Computed values

r2SCAN gives ZnHgSSe (0 1 0) [Pm, No. 6] (slab thickness = 18.1 Å) an E_vac − E_VBM of 5.7 eV.
r2SCAN predicts that GaNa₃I₄ (1 0 0) [I4/mmm, No. 139] (slab thickness = 6.4 Å) has an E_vac − E_VBM of 5.2 eV.
r2SCAN predicts that the (100) surface of Ca4BiTe2Br [I4/mmm] (9.4 Å film) has an E_vac − E_VBM of 4.0 eV.
HSE06 predicts that a sheet of InGa3Se3S has an E_vac − E_VBM of 6.4 eV.
HSE06 predicts that CoZrSi (0 1 0) [P2₁/m, No. 11] (slab thickness = 3.8 Å) has an E_vac − E_VBM of 3.4 eV.
r²SCAN+rVV10 gives NiMgO₃ (0001) [R3̄, No. 148] (slab thickness = 9.0 Å) an E_vac − E_VBM of 8.1 eV.
PBEsol predicts that Cd₄Se₃Te (112̄0) [R3m, No. 160] (slab thickness = 4.4 Å) has an E_vac − E_VBM of 5.6 eV.
rSCAN gives the (10-11) surface of hexagonal La2O3 [P-3m1] (8.9 Å film) an E_vac − E_VBM of 2.5 eV.
PBEsol gives Hg₃Cd₂S₃Se₂ (0 1 0) [Imm2, No. 44] (slab thickness = 6.3 Å) an E_vac − E_VBM of 5.4 eV.
HSE06 gives the (010) surface of Rb2AgTaS4 [Fddd] (16.9 Å film) an E_vac − E_VBM of 5.5 eV.
HSEsol+SOC predicts that a two-dimensional structure of BiSe₂ [C2/m, No. 12] (2 monolayers) has an E_vac − E_VBM of 5.3 eV.
r²SCAN+rVV10 gives the (11-20) surface of K4ZnSb2 [R-3m] (5.9 Å film) an E_vac − E_VBM of 2.3 eV.
HSE06 gives the (110) surface of Fr4TlBr5 [I4] (16.0 Å film) an E_vac − E_VBM of 5.4 eV.
vdW-DF2 gives Pd₃Tl₂Se₄ (0 0 1) [Fmmm, No. 69] (slab thickness = 12.0 Å) an E_vac − E_VBM of 4.9 eV.
LAK gives the (110) surface of SiSn [Pnnm] (9.8 Å film, hydrogen-capped) an E_vac − E_VBM of 5.0 eV.
r2SCAN predicts that Rb₂Cs₂OAt₂ (1 0 0) [I4/mmm, No. 139] (slab thickness = 11.3 Å) has an E_vac − E_VBM of 2.9 eV.